Calculated properties

Crystal; Space group; System; Theory; EA [eV]
BP (boron phosphide); -; (110)-oriented film, ca. 10 Å thick; LAK; 4.94
GeSc₂SeTe₃(100) surface; Imm2, no. 44; 14.5 Å thick film; r2SCAN; 4.20
geikielite (magnesium titanate); R-3, no. 148; (11-20) surface, 7.6 Å thick film; PBEsol; 3.92
InSc₃YN₅(010) surface; Imm2, no. 44; 9.2 Å thick film; r2SCAN; 2.68